Computed values

monoclinic SnZrHfS₂Se₄ (space group Cm) | HSE06+D3(BJ) (remark: doubtful: it includes the strain energy of another functional's geometry) | mixing enthalpy with respect to P3m1 Hf₂SnS₂Se₄ and P3m1 Zr₂SnS₂Se₄ 0.334 meV/atom